crystal	space group	system	theory	remark	A_iso(¹⁸¹Ta) [MHz]
ordered Hf₀.₅Zr₀.₅O₂	Pc	pair made of tantalum incorporated on the hafnium sublattice and nitrogen incorporated on the oxygen sublattice, polar orthorhombic phase, Hf and Zr in alternate (001) planes, charge -1, spin 1/2, on the O site with 2 Hf and 2 Zr at a mean 2.19 Å, about C1 symmetry, nucleus: Ta with 1 N at 2.03 Å and 6 O at 2.06 to 2.35 Å, part of the defect and with the most spin	DD-PBE0 on HSE06 geometries	transition-metal guests' couplings missed their lab check; much of the isotropic part may be the PAW potential's error; the PAW potential made test molecules' isotropic parts too large; the orbital term is left out, and may be large; the isotropic part lacks core polarization	-474